First-principles data

PBEsol run on NiIr5 (P4/mmm, no. 123), (110) plane strained biaxially by +2% (remark: without LO-TO splitting) finished: highest phonon wavenumber at q = 0 (without LO–TO splitting) = 230 cm⁻¹
SevenNet-l3i5 (machine-learned potential) run on AgYTe2 (Pmm2, no. 25) (remark: without LO-TO splitting) finished: highest phonon wavenumber at q = 0 (without LO–TO splitting) = 166 cm⁻¹
PET-OMat-S (machine-learned potential) run on Bi10SrBa (C2/m, no. 12), shear strain of +6.75% between the [010] and [100] directions (remark: doubtful: it relaxed to a cell whose proportions differ from the given one's by over 8%; without LO-TO splitting) finished: highest phonon wavenumber at q = 0 (without LO–TO splitting) = 99 cm⁻¹
PET-OMAD-S (machine-learned potential) run on Au2Ta3 (I4/mmm, no. 139) (remark: without LO-TO splitting) finished: highest phonon wavenumber at q = 0 (without LO–TO splitting) = 181 cm⁻¹
LDA run on AgHS (Aem2, no. 39), (100) plane strained biaxially by -1.5% (remark: doubtful: it relaxed to a cell whose proportions differ from the given one's by over 8%; without LO-TO splitting) finished: highest phonon wavenumber at q = 0 (without LO–TO splitting) = 2106 cm⁻¹
HSE03 run on AlBaGeF (P4/nmm, no. 129) (remark: without LO-TO splitting) finished: highest phonon wavenumber at q = 0 (without LO–TO splitting) = 329 cm⁻¹
HSE06 run on Cu3Ag2Pt (P-6m2, no. 187) (remark: without LO-TO splitting) finished: highest phonon wavenumber at q = 0 (without LO–TO splitting) = 204 cm⁻¹
EAM (force field) run on Au2Cu (C2/m, no. 12) (remark: without LO-TO splitting) finished: highest phonon wavenumber at q = 0 (without LO–TO splitting) = 168 cm⁻¹